Simulation summary

TlHg2UF6 in Fm-3m
functional: r2SCAN+U
modulus of the U atomic spin moment with SO coupling: 0.82 Bohr magnetons
net spin moment μS from a spin-orbit calculation: 0.94 μB per formula unit